Computed values

Crystal	System	Functional	Remark	Formation energy (charge 0) [eV]
an interstitial N2 molecule in amorphous InGaZnO4	at a site beside a void where it rests at charge 0 as an N2 molecule, with N bonded to no metal, and N bonded to no metal, Fermi level at the conduction band minimum, against N2 gas	DFT-r2SCAN	a learned potential made the glass; not checked against measurements; without dispersion; one site in one model	1.02